DFT results

Task: estimate the LDA result for Li on the Ga site (Li_Ga) in CaZn3Ga [I4mm] (1 out of 5) (remark: doubtful: it includes the strain energy of another functional's geometry).
Answer: substitution energy 1.09 eV

Q: What does r2SCAN+D3(BJ)-ATM+SOC give for Pt on the Ag site (Pt_Ag) (site 6 of 6) in Ag2Cu [P3m1] (1 out of 24)?
A: The substitution energy is -0.40 eV.

Q: What does r2SCAN+rVV10 give for Ni on the Pt site (Ni_Pt) in Ti3Pt [Pm-3n] (1 out of 8)?
A: The substitution energy is 2.13 eV.

Task: estimate the HSE result for Te on the Bi site (Te_Bi) in Cs2AuBi [Cmcm] (1 out of 8) (remark: doubtful: it includes the strain energy of another functional's geometry).
Answer: substitution energy -0.26 eV

Task: estimate the r2SCAN+D3(BJ) result for I on the Te site (I_Te) (site 1 of 7) in Bi3Sb3S2Te7 [P1] (1 out of 14) (remark: doubtful: it includes the strain energy of another functional's geometry).
Answer: substitution energy -0.12 eV

Task: estimate the r²SCAN result for Au on the Co site (Au_Co) in fct CoPt (1 out of 16) (remark: doubtful: the cells may be in different spin or electronic states, so their differences needn't come from the stated change).
Answer: substitution energy 0.69 eV

Task: estimate the WC result for Co on the Ni site (Co_Ni) in SrNiCuZn [R3m] (1 out of 8) (remark: doubtful: it includes the strain energy of another functional's geometry).
Answer: substitution energy 0.73 eV

Q: What does r²SCAN give for Cu on the Pt site (Cu_Pt) in PtAs [P-3m1] (1 out of 18)?
A: The substitution energy is 1.21 eV.